Q: What does LDA on r2SCAN+rVV10 geometries give for a freestanding (001)-oriented ZrO₂ thin film 6 cation layers thick, cut from the ferroelectric orthorhombic Pca2_1 phase (polar axis c, 1×2 cell, with 2 × (OH⁻ added on the positive face and H⁺ added on the negative face), doped with 1 La for Zr and 1 interstitial H per 53 Å² cell, dopants in the outermost cation layer at the polarization's positive face) (remark: not checked against measurements)?
A: The solution energy (taking up hexagonal La2O3 and H2O and giving off monoclinic ZrO2) is -1.779 eV per La.